First-principles data

| Formula | Symmetry | System | Method | Remark | Core-level Zn 2p binding-energy shift (relative to the perfect crystal) [eV] | Initial-state part of the Zn 2p shift (relative to the perfect crystal) [eV] | Final-state (screening) part of the Zn 2p shift (relative to the perfect crystal) [eV] |
|---|---|---|---|---|---|---|---|
| Ga1 In1 O4 Zn1 | No. 10 | vacancy–hydrogen defect pair (V_Ga–H_i), Ga and Zn ordered in rows, charge -2, atom: Zn with 5 O at 1.96 to 2.09 Å, 3.0 Å from the defect | r2SCAN ΔSCF | such values missed their lab check, which had only other elements | -1.04 | -1.05 | 0.01 |